Calculated properties

Crystal	System	Functional	Remark	Common logarithm of the surface mass-transport product δD (cm³/s) for diffusion along [-110] in stoichiometric material at 100 °C	Common logarithm of the surface mass-transport product δD (cm³/s) for diffusion along [-110] in stoichiometric material at 300 °C	Common logarithm of the surface mass-transport product δD (cm³/s) for diffusion along [-110] in stoichiometric material at 400 °C
surface Si vacancy on C11b WSi₂(110) with Si/W termination	ideal bulk termination	RPBE + transition-state theory with r2SCAN vibrations	the same calculation in r2SCAN missed its lab check on pure metals' adatoms; this ideal face wouldn't be stable in equilibrium; may not be converged with the cell's size	-34.7	-26.1	-23.8